According to rev-vdW-DF2, the reaction Ir(cyclo[C(CHCH3)CHCHCHCH])* → Ir* + cyclo[C(CHCH3)CHCHCHCH]* on Si-terminated IrSi(011) (axes b < a < c) (remark: the saddle is mainly another motion than the bond's breaking) has an Ir-C bond length in the transition state (breaking bond) of 3.49 Å, a ν_imag of the transition state (magnitude, slab frozen) of 106 1/cm, a Bader charge on the adsorbate in the transition state (net) of -1.81 e and a ΔZPE‡ (forward) of -0.04 eV.
At the rev-vdW-DF2 level, the reaction Ir(chd)* → Ir* + chd* on Ir(111) (chd: 1,3-cyclohexadiene) (remark: DFT didn't follow the whole path) shows an Ir-C bond length in the transition state (breaking bond) of 2.14 Å, a ν_imag of the transition state (magnitude, slab frozen) of 128 1/cm, a Bader charge on the adsorbate in the transition state (net) of -0.15 e and a ΔZPE‡ (forward) of -0.15 eV.